Q: What does GGA-PBEsol give for the (001) surface of orthorhombic BaCl2 [Pnma] (9.4 Å film)?
A: The theoretical band gap is 5.27 eV.

As measured, bulk ZrO2 (tetragonal, P42/nmc) has a band gap of 5.8 eV.
Q: What does LDA give for tetragonal zirconium oxide ZrO₂(1 0 0) [P4₂/nmc] (9.0 Å thick layer)?
A: The theoretical band gap is 2.99 eV.

Q: What does GGA-PBEsol give for orthorhombic Ti-Hg-Sn compound Ti₂HgSn(1 1 0) [Pmmm] (9.7 Å thick layer)?
A: The theoretical band gap is 0.00 eV.

Q: What does LDA give for a two-dimensional structure of monoclinic SnPtS₂Se₂ [Pm] (2 monolayers)?
A: The theoretical band gap is 0.73 eV.

Task: estimate the RPBE result for rhombohedral magnesium scandium gallium oxide MgScGaO₄(112̄0) [R3m] (4.9 Å thick layer).
Answer: theoretical band gap 3.25 eV

Measurements on bulk InN (wurtzite, P63mc) find a band gap of 0.67 eV (300 K).
Task: estimate the HSE06+D3(BJ) result for the (11-20) surface of wurtzite InN [P63mc] (7.1 Å film).
Answer: theoretical band gap 1.28 eV

Q: What does GGA-PBEsol give for rhombohedral B₂CS(112̄0) [R3m] (7.2 Å thick layer)?
A: The theoretical band gap is 0.49 eV.

Experimentally, BAs (cubic, F-43m) has a band gap of 2.1 eV (single crystal, (110) face, approximate, interior of cleaved surface, p-type, possible tip-induced band bending, scanning tunnelling spectroscopy).
Q: What does RPBE give for zinc-blende BAs(1 1 0) (5.1 Å thick layer)?
A: The theoretical band gap is 0.00 eV.